DFT results

With MACE-MPA-0+D3(BJ) (machine-learned potential), we obtain for indium selenochloride [Pmmn] a ΔEf of -0.88 eV atom⁻¹. With DFT (r2SCAN), we obtain for 3R delafossite CuYO2 a volume of 15.3 Å3/atom. Calculations on C4H4I2HgN2 [C2/c] (same cell size and shape as C4H4Br2HgN2) with HSE06+D3(BJ) yield a calculated smallest direct gap of 2.272 eV and a harmonic mean of the directional hole effective masses of 0.424 m0. Calculations on ReVS2Se2 [P-6m2] with PBEsol+DMFT yield a largest local d moment surviving at long times in the paramagnet of 0.494 μB, a maximum instantaneous local moment of a d shell of 1.861 μB and an effective mass enhancement of 1.230. With rev-vdW-DF2, we obtain for O1-nickel(IV) oxide a calculated bandgap of 0.73 eV. With DFT (PBEsol), we obtain for Cu2Cd2PAs [P-6m2] (same cell size and shape as Ca2Cu2PAs) a spectral reflectance at 589 nm of 59.49 %, a n(589 nm) of 2.796, an extinction coefficient at 589 nm of 3.633, a n(193 nm) of 0.916 and an extinction coefficient at 193 nm of 2.111. With DFT (PBEsol), we obtain for Cd2GePbP4 [I-4] (on the lattice of Zn2GePbP4) a calculated smallest direct gap of 0.616 eV. With DFT (PBEsol), we obtain for KNaAl2Ge2 (potassium sodium aluminum germanide) [P4mm] (under 8 GPa) (remark: without LO-TO splitting) a top zone-centre optical mode of 364 cm-1. Calculations on AlGaTe2 [Cm] with r2SCAN+D3(BJ) yield a ΔEf of -0.44 eV atom⁻¹. With r2SCAN+SOC, we obtain for Au2Ag6As (gold silver arsenide) [Immm] (same cell size and shape as Au2Ag6Sb) (remark: doubtful) a density of states N(E) averaged over approximately EF ± 0.2 eV of 0.321 states/eV per atom. Calculations on BaNiO2 [P3121] (spins parallel) with hybrid DFT (HSE06) yield a largest atomic spin magnetic moment of 1.671 μB. With DFT (r2SCAN), we obtain for ZnSiO3 [Pnma] a photon energy at which the absorption coefficient reaches 10 μm⁻¹ of 6.280 eV, a spectral reflectance at 589 nm of 9.706 %, a n(589 nm) of 1.905, an extinction coefficient at 589 nm of 0.000 and a n(193 nm) of 2.224. Measurements on ZnSiO3 (amorphous) find a refractive index of 1.65 (at 589 nm).